DFT results

slab model of the orthorhombic Pca21 Hf0.5Zr0.5O2 (100) surface (free-standing, 8 cation layers), unpassivated surfaces, lateral cell optimized, polar direction c, Hf and Zr ordered in alternate layers, areas and face polarities refer to the film as cut; PBEsol on r2SCAN+rVV10 geometries (remark: not checked against measurements); parent-crystal ΔE vs. bulk monoclinic (P21/c): 55.2 meV per cation
slab model of the orthorhombic Pca21 HfO2 (101) surface (free-standing, 8 cation layers), 1×2 slab, polar c axis, OH⁻ and H⁺ adsorbed on the positive and negative faces respectively, 1 of each per 73 Å² cell; r2SCAN on r2SCAN+rVV10 geometries (remark: not checked against measurements); parent-crystal ΔE vs. bulk monoclinic (P21/c): 61.7 meV per cation
free-standing cubic (P-43m) ZrO2(111) slab with 4 cation layers, bare slab, symmetry preserved; LDA on r2SCAN+rVV10 geometries (remark: not checked against measurements); parent-crystal ΔE vs. bulk monoclinic (P21/c): 65.1 meV per cation